Computed values

- amorphous In2O3, O atom (neighbours In at 2.06 Å (which has 5 O), In at 2.17 Å (5 O), In at 2.23 Å (5 O), In at 2.45 Å (6 O)), defect-free, quenched sample 2, 1 eV broadening, energy scale calibrated to ZnO's measured peak: r2SCAN with half a core hole (remark: such values missed their lab check; a learned potential made the glass) onset of the O K-edge absorption (where the cross-section reaches 0.25 Mb) 531.27 eV, centroid of the O K-edge absorption (over 528 to 548 eV) 538.22 eV, peak energy of the O K-edge absorption (1st of 3 peaks) 533.3 eV, peak energy of the O K-edge absorption (2nd of 3 peaks) 537.2 eV, peak energy of the O K-edge absorption (3rd of 3 peaks) 544.6 eV
- beta-silicon nitride, nitrogen self-interstitial (N_i), charge -3, atom: N with 2 Si at 1.64 Å, 4.4 Å from the defect: r2SCAN ΔSCF (remark: such values missed their lab check) core-level N 1s binding-energy shift (relative to the same site in the perfect crystal) -3.25 eV, core-level N 1s binding-energy shift (relative to the mean over N's sites in the perfect crystal) -3.55 eV, initial-state part of the N 1s shift (relative to the same site in the perfect crystal) -3.04 eV, final-state (screening) part of the N 1s shift (relative to the same site in the perfect crystal) -0.21 eV
- elementary step Co(C2H4)Cl* → CoCl* + C2H4* on CoAl(110) with mixed Al/Co termination: optB88-vdW//rev-vdW-DF2 (remark: the same calculation in rev-vdW-DF2 missed its lab check) activation barrier from the adsorbed reactant 0.39 eV
- CH3OH* ⟶ CH2OH* + H* at the Si-terminated (011) facet of RhSi (MnP structure type, lattice constants b < a < c): r2SCAN+rVV10//rev-vdW-DF2 (remark: the same calculation in rev-vdW-DF2 missed its lab check) activation barrier from the adsorbed reactant 1.49 eV, energy of the transition state relative to the gas-phase reactant 0.45 eV
- non-crystalline HfO2 with 6.7 surface OH groups per square nanometer, reaction O-H* + MoCl5 → O-MoCl4* + HCl at a full inhibitor layer of aniline (bound by aniline + OH* → C6H6N* + H2O; 4.2 per nm²), less one molecule per cell,, surface cell area 1.19 nm², p = 10 Pa: transition-state theory on optB88-vdW//r2SCAN+rVV10 (remark: not checked against measurements; its electronic state is in doubt; one patch of a glass that a learned potential made; other bonds change too; with estimated vibrations) log10 of the reverse rate constant in s⁻¹ (400 °C) 9.6
- SiH3 adsorbed on Co/Si-terminated CoSi(100) precovered with 8.5 Cl per nm², 1.17 nm² cell: optB88-vdW//rev-vdW-DF2 (remark: the same calculation in rev-vdW-DF2 missed its lab check on clean surfaces; the surface itself rearranges) formation energy (against SiH4(g) and H2(g)) 0.25 eV, change in adsorption energy from the clean surface (positive if weaker) 1.27 eV
- HNMe2 adsorbed on bare rutile SnO2(110), adsorbed without dissociation, 0.78/nm²: RPBE-D3//r2SCAN+rVV10 (remark: depends on the slab's thickness) adsorption energy (negative if bound) -1.95 eV
- gaseous MoOFCl, name: chlorofluorooxomolybdenum: ωB97M-V//ωB97X-D3(BJ) (remark: not checked against measurements) vertical ionization energy 9.86 eV, adiabatic ionization energy 9.48 eV, vertical electron affinity 1.85 eV, adiabatic electron affinity 1.97 eV, anion vertical detachment energy 2.05 eV